According to DFT (r2SCAN), ScRu2P2 in I4/mmm (remark: without LO-TO splitting) has a highest optical phonon frequency at Γ of 504 cm⁻¹. At the optB88-vdW level, L12 TiPt3 in Pm-3m (remark: without LO-TO splitting) shows a highest optical phonon frequency at Γ of 165 cm⁻¹.